First-principles data

Hf5IrGa2 (space group Fmmm), Zr substitutional on Hf (6-fold site), 1 of 20 replaced by optB88-vdW (remark: doubtful: it includes the strain energy of another functional's geometry) → energy of substitution -0.10 eV
MgBi2Te4 (space group R-3m), neutral Bi vacancy defect, 28 atoms/cell by r²SCAN+D3(BJ) (remark: doubtful: the moment doesn't fit the electron count, so bands are partly filled on this k-mesh) → cell spin magnetic moment 2.379 Bohr magnetons, largest atomic spin magnetic moment 0.412 Bohr magnetons